First-principles data

[one-shot HSE06 on r2SCAN+rVV10 orbitals and geometries] unsupported 4-cation-layer slab model of the rutile (P42/mnm) GeO₂ (110) surface, 2×1 surface unit cell, area 36 Å², H₂O adsorbed on both sides, 2 on each (remark: not checked against measurements; sensitive to the arrangement of H; the k-mesh can miss a band edge): electron affinity (from the bulk band edge, mean of both faces) = 4.21 eV
[RPBE//rev-vdW-DF2] atomic H adsorbed on Al/Ni-terminated NiAl(110) precovered with 3.7 (Cp) per nm², 1.64 nm² of surface per periodic cell (remark: the same calculation in rev-vdW-DF2 missed its lab check on clean surfaces; the clean surface's cell may differ in width): change in adsorption energy from the clean surface (positive if weaker) = 0.04 eV
[optB88-vdW//rev-vdW-DF2] CH₃Cl on Si-terminated hexagonal MoSi₂(101̄1) (remark: the same calculation in rev-vdW-DF2 missed its lab check): adsorption energy (negative if bound) = -0.41 eV, formation energy (against CH4(g), HCl(g) and H2(g)) = 0.42 eV
[r2SCAN+rVV10] zinc-blende-type AlN alloyed with Zn and V at cation fractions of 25% and 12.5%, respectively, relaxed lattice parameters and positions (zero stress), one Al₃₀Zn₁₂V₆N₄₈ SQS, no configurational averaging: mean Bader charge of Al = 2.49 e, mean Bader charge of V = 1.97 e, mean Bader charge of Zn = 1.10 e, mean Bader charge of N = -2.08 e
[r2SCAN-D4//ωB97X-D3(BJ)] gas-phase dissociative ionization e⁻ + Zr(NMe2) → Zr + NMe2⁺ + 2 e⁻ (remark: not checked against measurements; a ground state's spin is unsure; an atom's spin-orbit lowering may be too small; the ion is taken intact, though it has a lower isomer): thermochemical threshold energy at 0 K = 12.02 eV
[B3LYP-D4/C-PCM] Hf–N hydrolysis step in wet etching of surface-oxidized hafnium nitride by pure water (Hf(OH)₃-NHHf(OH)₃ cluster), 3 extra explicit H2O, pure water, hydrolysis reaction (remark: this method missed its lab check; the metal has fewer neighbors than in many solids, so may react far more easily than its film; the metal may hold too few waters; ωB97M-V's barriers on metals are below measured ones; forms with a further bridge, which can be much lower, were left out): Gibbs energy rise at 25 °C (between the two points that set ωB97M-V's barrier) = 37.3 kJ/mol
[DFT-r2SCAN] a-InGaZnO₄, In atom (bonded to 6 O; 2.63 Å from the defect) at interstitial H (charge -1; as a hydroxyl; nearest metals Zn at 2.4 Å, Zn at 2.5 Å, Zn at 2.6 Å, In at 2.6 Å and Ga at 2.8 Å) (remark: not checked against measurements; a learned potential made the glass; it may ionize in a larger cell; metals trap two of the electrons, and in HSE06 such forms are almost never as stable as charge +1; without the cell's charged background, about 0.2 eV higher per unit of positive charge; with the core hole its sign may differ): initial-state In 1s binding-energy shift (relative to its element's mean in the defect-free film) = 0.33 eV, initial-state In 1s binding-energy shift (relative to the same atom without the defect) = 0.10 eV
[DFT-r2SCAN] amorphous InGaZnO_x (In/Ga/Zn molar ratio 1/1/2), O atom (bonded to 1 In, 1 Ga and 1 Zn at 1.78 to 2.10 Å), quenched sample no. 5, free of defects (remark: such values missed their lab check; a learned potential made the glass; the sign means little, as η is near 1): quadrupole coupling C_Q of ¹⁷O = 4.12 MHz, field-gradient asymmetry η = 0.99
[scalar-relativistic Hartree-Fock] an isolated pair of neutral Ne atoms, lowest electronic state found, classical scattering by the repulsive part of the potential, by centre-of-mass energy (remark: the same calculation in r2SCAN missed its lab check on noble gases' repulsion below 80 eV): momentum-transfer cross section (at 100 eV) = 2.05 Å², momentum-transfer cross section (at 300 eV) = 0.954 Å², momentum-transfer cross section (at 1000 eV) = 0.412 Å², momentum-transfer cross section (at 3000 eV) = 0.158 Å²
[r2SCAN-D4//ωB97X-D3(BJ)] e + RhF₂Cl → F + RhFCl+ + 2e (dissociative ionization, gas phase) (remark: not checked against measurements; a ground state's spin is unsure): thermochemical threshold energy at 0 K = 13.64 eV
[DFT (LDA)] tetragonal (P42/nmc) ZrO2 with Gd on 3.12% of the cation sites and Ta on 3.12% of the cation sites, stress-free, one quasi-random Zr30GdTaO64 cell (remark: the same calculation in r2SCAN+rVV10 missed its lab check): energy relative to the polar Pca21 phase = 8.0 meV per formula unit
[B2GP-PLYP-D3(BJ)//ωB97X-D3(BJ)] gas-phase dissociative ionization e⁻ + SnEtCl → SnEt + Cl⁺ + 2 e⁻ (remark: not checked against measurements): thermochemical threshold energy at 0 K = 16.86 eV
[DFT-HSE06] h-boron nitride, Nb-on-B substitution, using elemental reference phases for the atomic chemical potentials (remark: a hybrid suits this metal reservoir poorly; not checked against measurements): formation energy with Fermi level at valence band top (charge -2) = 15.39 eV
[ωB97M-V/SMD//B3LYP-D4 with 12 explicit outer waters] [RuF(OH)(H₂O)₄]²⁺(aq) ⇌ [RuF(OH)₂(H₂O)₃]⁺(aq) + H⁺(aq) (remark: this method missed its lab check; the method's mean absolute error on like measurements is 1.6 log units): pKa at 25 °C = 0.1, standard Gibbs energy of reaction at 25 °C = 0.5 kJ/mol
[DFT-HSE06] CH-for-S substitution in a suspended 2H-WS₂ monolayer (remark: such values missed their lab check): transition level above valence band (0/-1) = 0.58 eV, transition level below conduction band (0/-1) = 1.78 eV, transition level relative to the vacuum level (0/-1) = -5.54 eV
[DFT-r2SCAN] SiO2 [P3121], cleavage on the (0001) plane, α-quartz structure, cut between atomic planes 0.54 Å apart, with O outermost on both sides (remark: not checked against measurements): rigid work of separation (both faces together, unrelaxed) = 7.05 J/m², peak traction (in rigid separation) = 56.9 GPa, opening at the peak traction = 0.5 Å, rigid work of separation per broken bond = 4.60 eV